First-principles data

r²SCAN+rVV10 run on clean TiN(100) surface, MoCl5 adsorbed on a full inhibitor layer of 1,3-dimethylimidazol-2-ylidene (bound by IMe → C5H7N2* + ½ H2; 3.4 per nm²), simulation cell cross-section 1.78 nm² finished: shortest distance from the molecule's Mo to an inhibitor's C = 2.65 Å, shortest distance from the molecule's Cl to the surface's Ti = 2.59 Å, height of the precursor's Mo above the undisturbed layer's top heavy atom = 0.5 Å, net Bader charge of the adsorbed molecule = -1.65 e